{"formula": "NiSeO", "sg": "P2₁3", "xc": "DFT-r2SCAN", "reflectance at 589 nm [%]": 37.88, "refractive index at 589 nm": 2.833, "extinction coefficient at 589 nm": 1.884, "refractive index at 193 nm": 1.373, "extinction coefficient at 193 nm": 1.015}
{"formula": "CuZn₃Hg₂Mg₂S₈", "sg": "Pm", "xc": "optPBE-vdW", "reflectance at 589 nm [%]": 18.00, "refractive index at 589 nm": 2.440, "extinction coefficient at 589 nm": 0.264, "refractive index at 193 nm": 2.578, "extinction coefficient at 193 nm": 1.667}
{"formula": "Al₃Ir₂", "sg": "I4/mmm", "case": "same cell size and shape as Co₂Al₃", "xc": "DFT-r2SCAN", "reflectance at 589 nm [%]": 37.92, "refractive index at 589 nm": 3.441, "extinction coefficient at 589 nm": 1.565, "refractive index at 193 nm": 2.538, "extinction coefficient at 193 nm": 1.744}
{"formula": "GaCaP₂O₈", "sg": "C2/m", "xc": "DFT-PBEsol", "reflectance at 589 nm [%]": 4.011, "refractive index at 589 nm": 1.457, "extinction coefficient at 589 nm": 0.186, "refractive index at 193 nm": 2.121, "extinction coefficient at 193 nm": 0.167}
{"formula": "NiPt3Si8", "sg": "Pm-3m", "case": "+2.4% biaxial strain in the (110) plane, other dimensions held", "xc": "DFT-r2SCAN", "reflectance at 589 nm [%]": 41.75, "extinction coefficient at 193 nm": 2.114}
{"formula": "YMg₃Te₄", "sg": "Cmmm", "case": "under biaxial strain of +2% in the (001) plane", "xc": "DFT-r2SCAN", "reflectance at 589 nm [%]": 19.33, "refractive index at 589 nm": 2.551, "extinction coefficient at 589 nm": 0.202, "refractive index at 193 nm": 1.374, "extinction coefficient at 193 nm": 2.344}
{"formula": "WCs₃O₈", "sg": "I4̄2m", "xc": "TM", "reflectance at 589 nm [%]": 8.252, "refractive index at 589 nm": 1.806, "extinction coefficient at 589 nm": 0.002, "refractive index at 193 nm": 2.063, "extinction coefficient at 193 nm": 0.837}
{"formula": "YCaSe₂", "sg": "R3̄m", "case": "under biaxial strain of +3% in the (0001) plane", "xc": "DFT-r2SCAN", "reflectance at 589 nm [%]": 7.221, "refractive index at 589 nm": 1.238, "extinction coefficient at 589 nm": 0.573, "refractive index at 193 nm": 2.419, "extinction coefficient at 193 nm": 1.878}
{"formula": "GeSi₆C", "sg": "Amm2", "xc": "MS0", "reflectance at 589 nm [%]": 31.66, "refractive index at 589 nm": 3.569, "extinction coefficient at 589 nm": 0.119, "refractive index at 193 nm": 1.561, "extinction coefficient at 193 nm": 2.959}
{"formula": "GaAl₄N₄As", "sg": "I4̄m2", "case": "ε = +3% along [001], all other strain components zero", "xc": "DFT-r2SCAN", "remark": "doubtful", "reflectance at 589 nm [%]": 6.966, "refractive index at 589 nm": 1.683, "extinction coefficient at 589 nm": 0.193}
{"formula": "Al₄Co₃Pt", "sg": "P4/mmm", "xc": "DFT-r2SCAN", "reflectance at 589 nm [%]": 46.07, "refractive index at 589 nm": 2.527, "extinction coefficient at 589 nm": 2.511, "refractive index at 193 nm": 2.375, "extinction coefficient at 193 nm": 2.151}
{"formula": "Mo₃Ta₄", "sg": "I4/mmm", "case": "uniaxially strained by +1% along [100]", "xc": "DFT-r2SCAN", "reflectance at 589 nm [%]": 53.94, "refractive index at 589 nm": 3.417, "extinction coefficient at 589 nm": 3.188, "refractive index at 193 nm": 1.181, "extinction coefficient at 193 nm": 3.309}
{"formula": "GaZn₂Au", "sg": "P4/mmm", "xc": "DFT-r2SCAN", "reflectance at 589 nm [%]": 71.22, "refractive index at 589 nm": 2.714, "extinction coefficient at 589 nm": 4.891, "extinction coefficient at 193 nm": 1.825}
{"formula": "MoMg₂Se₅", "sg": "Cmcm", "case": "under 15 GPa", "xc": "BEEF-vdW", "reflectance at 589 nm [%]": 52.07, "extinction coefficient at 589 nm": 2.951, "refractive index at 193 nm": 1.937, "extinction coefficient at 193 nm": 1.909}
{"formula": "Cd₃InPt₄La₂", "sg": "P4̄m2", "xc": "TASK", "reflectance at 589 nm [%]": 59.55, "refractive index at 589 nm": 1.804, "extinction coefficient at 589 nm": 3.159, "refractive index at 193 nm": 1.063, "extinction coefficient at 193 nm": 1.609}
{"formula": "InGeP", "sg": "P6₃mc", "case": "biaxially strained by -4.5% in the (112̄0) plane, cell otherwise fixed", "xc": "DFT-PBEsol", "reflectance at 589 nm [%]": 70.72, "refractive index at 589 nm": 2.923, "extinction coefficient at 589 nm": 4.954, "refractive index at 193 nm": 0.568, "extinction coefficient at 193 nm": 2.478}